Simulation summary

When HfNb6C in I4/mmm, tetragonal is calculated with r²SCAN+rVV10, the formation energy is -0.22 eV/atom.

We ran r²SCAN+rVV10 on KBaSb in P-62m, hexagonal and found that its formation energy is -0.97 eV/atom.

We ran r²SCAN on LiSrP in Pnma and found that its formation energy is -1.15 eV/atom.

When Ta2CuBe3 in R-3m, rhombohedral is calculated with r²SCAN, the formation energy is -0.16 eV/atom.

We ran r²SCAN+rVV10 on Na2BaSe2 in P-3m1, trigonal and found that its formation energy is -1.70 eV/atom.

When K3Mg2F7 in I4/mmm, tetragonal is calculated with PBE0, the formation energy is -3.33 eV/atom.

When Mn4Al5Cr3O16 in P2, monoclinic is calculated with r²SCAN, the formation energy is -2.72 eV/atom.

When Ga2TeSe2 in Cc, monoclinic (spin-paired calculation) is calculated with GGA-PBE, the formation energy is -0.48 eV/atom.